formula	space group	method	ΔE<sub>f</sub> [eV atom⁻¹]
LaCuGaAl2	Imm2	r2SCAN	-0.53
Zr2Co2Zn	P4/mbm	r2SCAN	-0.23
rhombohedral Ga<sub>5</sub>Co<sub>10</sub>Mn<sub>4</sub>Ti	R-3m	r2SCAN	-0.28
trigonal Mn<sub>2</sub>CuTl<sub>3</sub>Cl<sub>8</sub>	P-3m1	r2SCAN+U+rVV10	-1.20
hexagonal Al<sub>3</sub>AuIrNiZr<sub>3</sub>	P-6	r2SCAN	-0.83
monoclinic C<sub>11</sub>H<sub>16</sub>Cl<sub>2</sub>N<sub>2</sub>OPd	C2	r2SCAN+rVV10	-0.22
orthorhombic GaAg<sub>3</sub>La<sub>2</sub>	Imm2	r2SCAN	-0.35
monoclinic Ga<sub>2</sub>MnBr<sub>6</sub>Cl<sub>2</sub>	C2/m	r2SCAN+U+rVV10	-1.10
tetragonal Pd<sub>4</sub>HfMg<sub>5</sub>	P4/mmm	r2SCAN	-0.53
Ca3GeTe4	Pmn21	r2SCAN+rVV10	-1.42
tetragonal Ga<sub>4</sub>Ir<sub>5</sub>Mo	P4/mmm	r2SCAN	-0.40
Ca4MgCu	F-43m	r2SCAN	-0.06
Sr2Pt2Zn3	C2/m	r2SCAN	-0.68
tetragonal PuPa<sub>2</sub>CdO<sub>8</sub>	I-4m2	r2SCAN	-3.39
rhombohedral ordered MgTa<sub>0.75</sub>Nb<sub>0.25</sub>N<sub>2</sub>	R-3m	r2SCAN	-1.26
triclinic C<sub>20</sub>H<sub>20</sub>I<sub>2</sub>N<sub>8</sub>	P-1	r2SCAN+rVV10	0.05
orthorhombic Ga<sub>6</sub>IrRu<sub>5</sub>	Immm	r2SCAN	-0.37
hexagonal Al<sub>2</sub>Cu<sub>3</sub>Zr	P6/mmm	r2SCAN	-0.30
tetragonal Sn<sub>3</sub>CuPt<sub>4</sub>Ca<sub>2</sub>	P-4m2	r2SCAN	-0.72
triclinic TiGaK<sub>2</sub>Cl<sub>6</sub>	P-1	r2SCAN+U+rVV10	-1.81
orthorhombic RuCrY<sub>2</sub>O<sub>7</sub>	Imma	r2SCAN+U	-2.78
triclinic C<sub>16</sub>H<sub>12</sub>O<sub>3</sub>	P-1	r2SCAN+rVV10	-0.15
simple cubic Bi	Pm-3m	r2SCAN+rVV10	0.05
tetragonal Al<sub>2</sub>Ga<sub>5</sub>	P4/mbm	r2SCAN	0.09
rhombohedral NpMg<sub>2</sub>CaO<sub>6</sub>	R3	r2SCAN	-3.08
NdZn5	P6/mmm	r2SCAN	-0.35
monoclinic PmPr<sub>2</sub>Cs<sub>3</sub>Se<sub>6</sub>	C2/m	r2SCAN+rVV10	-2.03
tetragonal AmBi<sub>2</sub>O<sub>4</sub>Br	P4/mmm	r2SCAN	-1.97
Ca4Cu3Si	Pmm2	r2SCAN	-0.23
monoclinic C<sub>8</sub>H<sub>20</sub>Cl<sub>4</sub>N<sub>2</sub>Pb	P2<sub>1</sub>/c	r2SCAN+rVV10	-0.36
orthorhombic Ga<sub>2</sub>Ag<sub>3</sub>Ca	Cmmm	r2SCAN	-0.25
tetragonal Zn<sub>2</sub>Ir<sub>4</sub>HfMg	P4/mmm	r2SCAN	-0.55